Calculated properties

1. Zr-V-Fe compound Zr3V4Fe2 in P-1: DFT-PBEsol mass density 7.19 g cm⁻³, signed distance to the hull of all other phases (positive above) 1 meV/atom, total DOS at the Fermi energy 0.91 per eV per atom
2. GaSe2 (gallium selenide) in P-1: r2SCAN+rVV10 mass density 4.92 g cm⁻³, signed distance to the hull of all other phases (positive above) 89 meV/atom, cohesion energy 3.30 eV/atom
3. Tc2FeSi in Fm-3m: DFT-r2SCAN mass density 9.05 g cm⁻³, signed distance to the hull of all other phases (positive above) -5 meV/atom, cohesion energy 5.79 eV/atom, total DOS at the Fermi energy 0.63 per eV per atom
4. Hf3TiN4 (hafnium titanium nitride) in Cmmm: DFT-r2SCAN mass density 11.92 g cm⁻³, signed distance to the hull of all other phases (positive above) 42 meV/atom, cohesion energy 7.25 eV/atom, total DOS at the Fermi energy 0.35 per eV per atom
5. Ba2ZnTeO6 in Fm-3m: DFT-r2SCAN mass density 6.92 g cm⁻³, signed distance to the hull of all other phases (positive above) -42 meV/atom, cohesion energy 4.69 eV/atom
6. NdFeSi3 (neodymium iron silicide) in I4mm: DFT-r2SCAN mass density 5.75 g cm⁻³, signed distance to the hull of all other phases (positive above) 60 meV/atom, total DOS at the Fermi energy 0.38 per eV per atom
7. Ag3Hg2In3Te8 (silver mercury indium telluride) in P-4: r2SCAN+rVV10 mass density 6.43 g cm⁻³, signed distance to the hull of all other phases (positive above) 3 meV/atom, cohesion energy 2.72 eV/atom
8. ZnIn2SiN4 in I-42m: DFT-r2SCAN mass density 6.18 g cm⁻³, signed distance to the hull of all other phases (positive above) 66 meV/atom, cohesion energy 4.23 eV/atom